Calculated properties

- CrSn2TaO8 [Immm]: GGA-PBEsol lowest optical-branch frequency at the BZ center (negative for an imaginary mode) 76.68 cm^-1
- TlAlPo2 [I4/mcm]: PET-MAD-S 1.6 (machine-learned potential) lowest optical-branch frequency at the BZ center (negative for an imaginary mode) 19.04 cm^-1
- Nb8Re [I4/mmm]: MACE-MPA-0 (machine-learned potential) lowest optical-branch frequency at the BZ center (negative for an imaginary mode) 106.8 cm^-1
- Pd2CuGa [P4/mmm], (001) in-plane biaxial strain of -0.8%: r²SCAN lowest optical-branch frequency at the BZ center (negative for an imaginary mode) 114.7 cm^-1
- PdSnF6 [R-3m]: GGA-PBEsol lowest optical-branch frequency at the BZ center (negative for an imaginary mode) -78.69 cm^-1
- Sn4ZnTe5 [I4]: PET-OMAD-S (machine-learned potential) lowest optical-branch frequency at the BZ center (negative for an imaginary mode) 44.18 cm^-1
- C4H12F4O2Se2Sn2 [P-1], external pressure of 2 GPa: r2SCAN+D3(BJ) lowest optical-branch frequency at the BZ center (negative for an imaginary mode) 57.04 cm^-1
- MgSc2Fe [P4/mmm], (001) in-plane biaxial strain of -1%: r²SCAN lowest optical-branch frequency at the BZ center (negative for an imaginary mode) 141.0 cm^-1
- K2CdSiS4 [I-42m]: r²SCAN lowest optical-branch frequency at the BZ center (negative for an imaginary mode) 47.11 cm^-1
- Hg2SiS4 [I-42m]: vdW-DF2 lowest optical-branch frequency at the BZ center (negative for an imaginary mode) 30.96 cm^-1
- Y4IrS3 [Cmmm]: SevenNet-0 (machine-learned potential) lowest optical-branch frequency at the BZ center (negative for an imaginary mode) 72.57 cm^-1
- TeF6 [Im-3m], external pressure of 6 GPa: MACE-MPA-0+D3(BJ) (machine-learned potential) lowest optical-branch frequency at the BZ center (negative for an imaginary mode) -111.0 cm^-1